First-principles data

Formula, Space group, System, Theory, Remark, Result
interphase-boundary diffusion of O along coincidence-matched Cu(111)/N-terminated WC-prototype TaN(0001), -, "lattices matched 4:3 by surface cells, in-plane rotation 30°, TaN lattice strained to fit by -0.6% and -0.6%", DFT-r2SCAN, this method missed its lab check; an idealized interface, segregation energy from its most stable site in bulk Cu (negative if bound) -0.20 eV
"Zn0.67Mg0.33O in the layered hexagonal phase constrained to stay flat, with S replacing 2.08% of the anions", -, "σ = 0, single SQS configuration, Zn32Mg16O47S", HSE06 on r2SCAN+rVV10 geometries, not checked against measurements, highest filled level relative to the wurtzite phase's (aligned at the anions) 0.13 eV; lowest empty level relative to the wurtzite phase's (aligned at the anions) 0.10 eV
the reaction Rh(Me-amd)(CO)2* + O* → Rh(Me-amd)(CO)* + CO2* on Rh(111), -, "Me-amd: N,N'-dimethylacetamidinate", harmonic transition-state theory on RPBE//rev-vdW-DF2, "a ligand is bound by another atom than usual; the saddle is only one stage's, and another may be higher; DFT didn't follow the whole path", "log10 of the forward rate constant in s⁻¹ (200 °C, per site at unit coverages) -1.6; log10 of the forward rate constant in s⁻¹ (300 °C, per site at unit coverages) 1.1; log10 of the forward rate constant in s⁻¹ (400 °C, per site at unit coverages) 3.0"
a free-standing (101) film of 8 cation layers cut from polar orthorhombic (Pca21) HfO2, -, "polar axis c, with 1 × (O added as a peroxide) on each face per 36 Å² cell", one-shot HSE06 on r2SCAN+rVV10 orbitals and geometries, not checked against measurements; includes the effect of the field from its faces' net charge; the bare film is only metastable; it may have no barrier to the lower form; only metastable, "energy change from the bare film (per O added as a peroxide, taking up O2, negative if favorable) -0.202 eV"
Ni2Al3, P-3m1, "isolated [10-10] nanowire with a diameter of 0.74 nm, made, 22 atoms/cell, cell formula Al14Ni8, 300 K, I ∥ wire axis", RPBE on rescaled r2SCAN geometries, not checked against measurements; partly reconstructed from the ideal cut; a lower structure may have been missed, ballistic conductance (Fermi level shifted by -0.2 eV) 2.33 G₀; ballistic conductance (Fermi level shifted by -0.1 eV) 2.69 G₀; ballistic conductance (Fermi level shifted by +0.1 eV) 2.45 G₀; ballistic conductance (Fermi level shifted by +0.2 eV) 2.86 G₀
GaP, -, "S_P-O_P associate, charge +1, spin 1/2, about Cs symmetry, nucleus: P with 4 Ga at 2.36 Å, 5.98 Å from the atom with the most spin, mean of 2 alike", PBEsol on HSE06 geometries, this charge is never the stable one; the isotropic part lacks core polarization; in a test radical the isotropic part was over 25% off the all-electron value, isotropic ³¹P hyperfine coupling a 48.0 MHz; axial ³¹P hyperfine coupling b (A∥ = a + 2b) 5.64 MHz
(111) MgO/ZnO superlattice in the rock-salt structure, -, "alternating slabs of 2 and 2 cation planes, no applied stress, R-3m, pseudocubic basis (a ≤ b ≤ c), constant-strain value for one domain at 0 K", DFT-PBEsol, "not checked against measurements; r2SCAN+rVV10 misses the rise in permittivity seen in real (Be,Mg)O films", lowest principal static permittivity 14.7; middle principal static permittivity 17.6; highest principal static permittivity 17.6
Ge4SeS3, P-1, "point defect Be_Ge, alloy with ordered site occupancy, 2i crystallographic site with 3 adjacent sulfur atoms, 2.44 Å away on average", DD-RSH-CAM, this charge state isn't settled, "distance from the Be atom to its nearest neighbour, S (charge 0) 2.01 Å; displacement of the Be atom from the lattice site (charge 0) 0.96 Å; distance from the Be atom to its nearest neighbour, S (charge -2) 2.11 Å; displacement of the Be atom from the lattice site (charge -2) 0.45 Å"